Calculated properties

At the r²SCAN level, Zr3Si3N8 (R3) (biaxial ε∥ = +2.4%, (0001) plane) shows a volume of 12.2 Å³ per atom.